First-principles data

| Crystal | Symmetry | Case | Functional | Remark | Result |
|---|---|---|---|---|---|
| 4-atom copper nucleus on the clean AlN(10$\bar{1}$0) surface | - | lowest-lying isomer found, unreacted with the support | rev-vdW-DF2 | the same calculation in r2SCAN+rVV10 missed its lab check; the flat form isn't level | energy per atom to break the cluster up completely into isolated adatoms on the surface 0.63 eV; detachment energy of one atom to an isolated adatom 0.75 eV; energy per metal atom referenced to the bulk phase of the metal 0.83 eV; mean adsorption energy per atom relative to free atoms (positive = exothermic) 2.77 eV; energy to split into supported clusters of 2 and 2 atoms 0.54 eV |
| gallium zinc oxide (amorphous, 1 Ga per 2 Zn) | - | O atom (neighbours Ga at 1.87 Å (which has 4 O), Zn at 2.01 Å (4 O), Zn at 2.03 Å (5 O), Zn at 2.36 Å (4 O); 2.66 Å from the defect) at interstitial H (charge 0; as H on metal; nearest metals Zn at 1.6 Å, Zn at 1.7 Å, Ga at 2.6 Å, Zn at 2.7 Å and Zn at 2.9 Å) | LAK on r²SCAN geometries | a learned potential made the glass; the structure isn't a minimum in HSE06; this form is never the stable one in HSE06 | ¹⁷O a$_{iso}$ -21.4 MHz; oxygen-17 principal hyperfine parameter A of smallest magnitude -8.3 MHz; intermediate-magnitude principal value of the ¹⁷O hyperfine tensor -8.5 MHz; largest-magnitude principal component of the oxygen-17 hyperfine interaction -47.2 MHz |
| H/Si(110) (1 H on each first-layer Si) | - | reaction Si-H* + SiH4 → Si-SiH3* + H2, 1.25 nm² supercell | r²SCAN+rVV10 | not checked against measurements | reaction energy from the separated reactants to the adsorbed products -0.11 eV; ΔE$_r$ for non-interacting reactants going to non-interacting products -0.07 eV; reaction energy for desorption of the gaseous product 0.04 eV |
| carbon | Fd$\bar{3}$m | rhodium on a lattice site, most stable geometry for each charge state | DFT (r2SCAN) | the spin is unsure | transition level ε(0/-1) measured from the VBM 3.76 eV; pressure coefficient of the energy separation from the VBM up to the (0/-1) level 4 meV/GPa; pressure coefficient of the energy separation from the (0/-1) level up to the CBM 1 meV/GPa |
| Ge DB (Ge_2Si back-bonded) near SiO$_2$/relaxed Si$_{0.25}$Ge$_{0.75}$(001) | - | 0.5 Å into the Si0.25Ge0.75 from interface 2, total charge 0, reaction: Ge• + H2 → Ge-H + H | HISS | one path at one site in one model; the released atom ends up bonded, not free; the same calculation in HSE06 missed its lab check | E$_{TS}$ − E$_{FS}$ 1.25 eV |
| sinoite (disilicon dinitride oxide) | - | aluminum-on-silicon substitution, charge 0, spin 1/2, about C1 symmetry, nucleus: Al with 1 O at 1.69 Å and 3 N at 1.80 to 1.93 Å, part of the defect, 1.93 Å from the atom with the most spin | hybrid DFT (HSE06) | - | ²⁷Al C$_Q$ 13.3 MHz; quadrupolar asymmetry parameter η$_Q$ 0.15; Voronoi spin population of the atom -0.005 electrons; net s-electron spin within the atom's projector augmented-wave sphere -0.002 electrons; PAW-sphere p spin population of the atom -0.005 electrons |
| the aqueous cleavage of the Ga-As bond of Ga(OH)2(H2O)-AsH2 (a cluster model of GaAs) by HF2⁻ | - | 3 further explicit waters, etchant at 1 mol/L, a path on which the metal first binds the new group | PBE0-D3(BJ)/SMD//B3LYP-D4 | this method missed its lab check; in ωB97M-V/SMD it lies below a neighboring minimum, so is no barrier from that side; the vibrations don't confirm a saddle; includes the metal's uptake of water; the metal may hold too few waters | Gibbs energy ΔG of the Ga–As bond-breaking transition state TS3 at 25 °C referenced to infinitely separated reactants 15.9 kJ/mol |
| m-zirconium oxide | - | osmium-on-zirconium substitution, M$_{tot}$ = 3 μ_B at q = +1, M$_{tot}$ = 2 μ_B at q = 0 | DFT (r2SCAN) | such values missed their lab check | emission bandwidth at 0 K for electron capture by a center of charge +1 0.50 eV |
| Mo2N | I41/amd | free-standing 0.48 nm diameter [001] nanowire, 12 atoms per repeat, as Mo8N4, 300 K, current along the wire | PBEsol on rescaled r²SCAN geometries | not checked against measurements | G$_{ball}$ 2.82 G₀; ballistic conductance per unit area 1.22 ×10¹⁵ S/m²; ballistic G/A as a fraction of the bulk value 1.37; conductivity normalised by its bulk value at the same constant τ 1.55; majority-spin fraction of the ballistic conductance 59 % |
| ZrTe3 | P21/m | r2SCAN structure, axes b < a < c | HSE06 + Boltzmann transport with a constant mean free path | not checked against measurements; without dispersion, so weakly bound layers or chains may lie too far apart | relative resistivity change in a transverse magnetic field (orbital effect, averaged over three axes, B times mean free path of 100 T nm) 2.9 %; relative resistivity change in a transverse magnetic field (orbital effect, averaged over three axes, B times mean free path of 1000 T nm) 61 %; orbital contribution to the longitudinal magnetoresistance at Bλ = 100 T nm, averaged over x, y and z 1.3 %; orbital contribution to the longitudinal magnetoresistance at Bλ = 1000 T nm, averaged over x, y and z 16 % |
| Ga$_2$O$_3$ in the amorphous phase | - | O atom (bonded to 3 Ga; to 4 Ga without the defect; 2.47 Å from the defect) at interstitial H (charge -1; as H on metal; nearest metals Ga at 1.7 Å, Ga at 1.8 Å, Ga at 2.6 Å, Ga at 3.2 Å and Ga at 3.4 Å) | HSE06 on r²SCAN geometries | such values missed their lab check; a learned potential made the glass; usually not the lowest form at this charge | C_Q(¹⁷O) 4.35 MHz |
| pair of neutral Se and In atoms in vacuum | - | lowest-energy state found, zero impact parameter, as a function of c.m. collision energy | scalar-relativistic LDA | not checked against measurements | distance of closest approach at 1 eV 1.808 Å; distance of closest approach at 3 eV 1.741 Å; distance of closest approach at 10 eV 1.595 Å; distance of closest approach at 30 eV 1.390 Å; distance of closest approach at 100 eV 1.129 Å; distance of closest approach at 300 eV 0.900 Å |